{"formula": "Al₄GaAs₅", "sg": "R3m", "xc": "r²SCAN+rVV10", "density ρ [g/cm3]": 4.04, "E_compound − E_competing phases [meV/atom]": 4, "cohesion energy [eV per atom]": 3.90}
{"formula": "Ag₅Zr₂B₂", "sg": "P3̄m1", "xc": "DFT-r2SCAN", "density ρ [g/cm3]": 8.52, "E_compound − E_competing phases [meV/atom]": 76, "cohesion energy [eV per atom]": 4.54, "N(EF) [per eV per atom]": 0.34}
{"formula": "SrBa₂C₆F₅", "sg": "P3m1", "xc": "DFT-r2SCAN", "density ρ [g/cm3]": 4.24, "E_compound − E_competing phases [meV/atom]": 59, "cohesion energy [eV per atom]": 6.23, "N(EF) [per eV per atom]": 0.12}
{"formula": "Al₂CuCo₄Nb₅Ge₃", "sg": "I4̄m2", "xc": "DFT-r2SCAN", "density ρ [g/cm3]": 7.38, "E_compound − E_competing phases [meV/atom]": 109, "cohesion energy [eV per atom]": 5.30}